First-principles data

Hf$_{5}$Sn$_{3}$ (No. 193) | r2SCAN+rVV10 | spectral width of the hyperbolic region 0.00 eV | CIELAB chroma C*$_{ab}$ 5 | L* value 78 | a* (redness/greenness) -1 | CIE b* 5 | lowest plasma energy ħω_p over all polarisations 2.22 eV
Pa2Os (I4/mcm) | r2SCAN+rVV10 | spectral width of the hyperbolic region 0.00 eV | CIELAB chroma C*$_{ab}$ 2 | L* value 82 | a* (redness/greenness) 2 | CIE b* 0.0 | lowest plasma energy ħω_p over all polarisations 4.29 eV
Sr$_{2}$Pt$_{3}$Si$_{5}$ (No. 72) | r2SCAN | spectral width of the hyperbolic region 0.00 eV | CIELAB chroma C*$_{ab}$ 6 | L* value 74 | a* (redness/greenness) 3 | CIE b* 5 | lowest plasma energy ħω_p over all polarisations 2.90 eV
Ta$_{2}$Ge (No. 62) | r2SCAN+rVV10 | spectral width of the hyperbolic region 0.00 eV | CIELAB chroma C*$_{ab}$ 4 | L* value 78 | a* (redness/greenness) -1 | CIE b* 4 | lowest plasma energy ħω_p over all polarisations 2.72 eV
In$_{3}$Se$_{2}$ (No. 166) | r2SCAN+rVV10 | spectral width of the hyperbolic region 0.00 eV | CIELAB chroma C*$_{ab}$ 16 | L* value 55 | a* (redness/greenness) -9 | CIE b* -13 | lowest plasma energy ħω_p over all polarisations 3.62 eV
Hf5Al2C3 (R-3m) | r2SCAN | spectral width of the hyperbolic region 0.00 eV | CIELAB chroma C*$_{ab}$ 5 | L* value 72 | a* (redness/greenness) 5 | CIE b* 1 | lowest plasma energy ħω_p over all polarisations 1.83 eV
Mn$_{5}$Ga (No. 65) | r2SCAN | spectral width of the hyperbolic region 0.00 eV | CIELAB chroma C*$_{ab}$ 8 | L* value 73 | a* (redness/greenness) -1 | CIE b* 8 | lowest plasma energy ħω_p over all polarisations 2.79 eV
In$_{5}$Sn$_{2}$Bi$_{5}$ (No. 12) | r2SCAN+rVV10 | spectral width of the hyperbolic region 0.00 eV | CIELAB chroma C*$_{ab}$ 1 | L* value 91 | a* (redness/greenness) 1 | CIE b* 1 | lowest plasma energy ħω_p over all polarisations 5.46 eV
Co2MnAl (Fm-3m) | r2SCAN | spectral width of the hyperbolic region 0.00 eV | CIELAB chroma C*$_{ab}$ 8 | L* value 74 | a* (redness/greenness) 0.00 | CIE b* -8 | lowest plasma energy ħω_p over all polarisations 2.32 eV
MgNi4Zn8 (I4/mmm) | r2SCAN | spectral width of the hyperbolic region 0.00 eV | CIELAB chroma C*$_{ab}$ 2 | L* value 77 | a* (redness/greenness) 0.00 | CIE b* 2 | lowest plasma energy ħω_p over all polarisations 4.85 eV
MnNi$_{6}$As (No. 225) | r2SCAN+rVV10 | spectral width of the hyperbolic region 0.00 eV | CIELAB chroma C*$_{ab}$ 2 | L* value 82 | a* (redness/greenness) -1 | CIE b* 1 | lowest plasma energy ħω_p over all polarisations 3.80 eV
Cu$_{3}$Cr$_{3}$Te$_{8}$ (No. 166) | r2SCAN | spectral width of the hyperbolic region 0.00 eV | CIELAB chroma C*$_{ab}$ 2 | L* value 68 | a* (redness/greenness) 0.00 | CIE b* -2 | lowest plasma energy ħω_p over all polarisations 1.47 eV
ZrIr$_{3}$Si$_{2}$ (No. 12) | r2SCAN+rVV10 | spectral width of the hyperbolic region 0.00 eV | CIELAB chroma C*$_{ab}$ 1 | L* value 75 | a* (redness/greenness) -1 | CIE b* 1 | lowest plasma energy ħω_p over all polarisations 1.71 eV
In$_{6}$Se$_{7}$ (No. 11) | r2SCAN+rVV10 | spectral width of the hyperbolic region 0.00 eV | CIELAB chroma C*$_{ab}$ 3 | L* value 67 | a* (redness/greenness) 0.00 | CIE b* -3 | flat-surface absorptance averaged over the solar spectrum 64 %
SmIrSb (No. 62) | r2SCAN | spectral width of the hyperbolic region 0.00 eV | CIELAB chroma C*$_{ab}$ 4 | L* value 70 | a* (redness/greenness) 4 | CIE b* -1 | lowest plasma energy ħω_p over all polarisations 2.82 eV
Y$_{4}$CoCu$_{3}$ (No. 25) | r2SCAN | spectral width of the hyperbolic region 0.00 eV | CIELAB chroma C*$_{ab}$ 8 | L* value 80 | a* (redness/greenness) -1 | CIE b* 7 | lowest plasma energy ħω_p over all polarisations 2.23 eV
ZrFe$_{3}$Ge$_{2}$ (No. 194) | r2SCAN | spectral width of the hyperbolic region 0.00 eV | CIELAB chroma C*$_{ab}$ 7 | L* value 78 | a* (redness/greenness) 2 | CIE b* 7 | lowest plasma energy ħω_p over all polarisations 2.91 eV
La$_{3}$Ga$_{3}$Al (No. 12) | r2SCAN+rVV10 | spectral width of the hyperbolic region 0.00 eV | CIELAB chroma C*$_{ab}$ 1 | L* value 79 | a* (redness/greenness) -1 | CIE b* -1 | lowest plasma energy ħω_p over all polarisations 1.60 eV
Ti$_{5}$VC$_{3}$ (No. 12) | r2SCAN | spectral width of the hyperbolic region 0.00 eV | CIELAB chroma C*$_{ab}$ 1 | L* value 74 | a* (redness/greenness) -1 | CIE b* 0.0 | lowest plasma energy ħω_p over all polarisations 2.81 eV
Nb4V2Si5 (Ibam) | r2SCAN | spectral width of the hyperbolic region 0.00 eV | CIELAB chroma C*$_{ab}$ 1 | L* value 75.7 | a* (redness/greenness) -1 | CIE b* 0.0 | lowest plasma energy ħω_p over all polarisations 2.00 eV
ErCo2Si2 (I4/mmm) | r2SCAN | spectral width of the hyperbolic region 0.00 eV | CIELAB chroma C*$_{ab}$ 7 | L* value 72 | a* (redness/greenness) 6 | CIE b* 4 | lowest plasma energy ħω_p over all polarisations 3.50 eV
Fe$_{8}$Al$_{3}$ (No. 166) | r2SCAN | spectral width of the hyperbolic region 0.00 eV | CIELAB chroma C*$_{ab}$ 6 | L* value 79 | a* (redness/greenness) 1 | CIE b* 6 | lowest plasma energy ħω_p over all polarisations 5.56 eV
Sc2AlSi2 (P4/mbm) | r2SCAN | spectral width of the hyperbolic region 0.00 eV | CIELAB chroma C*$_{ab}$ 3 | L* value 78 | a* (redness/greenness) -1 | CIE b* -3 | lowest plasma energy ħω_p over all polarisations 3.32 eV
Nd3NiTe (P21/m) | r2SCAN | spectral width of the hyperbolic region 0.00 eV | CIELAB chroma C*$_{ab}$ 6 | L* value 75 | a* (redness/greenness) 0.00 | CIE b* 6 | lowest plasma energy ħω_p over all polarisations 1.55 eV